When an ordered monolayer of the phosphonic acid C8H19O3P (R-PO(OH)2 → RPO3* + H2, R = octyl) on bare Ta(110) substrate (2-molecule cell, 3.72 molecules/nm²) is calculated with rev-vdW-DF2 (remark: this kind of calculation missed its lab check; such changes were mostly too negative), the work function difference (coated minus uncoated) is -2.37 eV.